TASK predicts that a single oxygen vacancy near the interface between (100)-oriented orthorhombic Hf₀.₅Zr₀.₅O₂ and the amorphous SiO₂ beneath it (in orthorhombic Hf₀.₅Zr₀.₅O₂, 1.8 Å from interface 2) (remark: one site in one model; a metastable level in HSE06; the same calculation in HSE06 missed its lab check) has an ε(0/-1) − E_VBM (orthorhombic Hf₀.₅Zr₀.₅O₂) of 4.62 eV and an ε(-1/-2) − E_VBM (orthorhombic Hf₀.₅Zr₀.₅O₂) of 4.41 eV.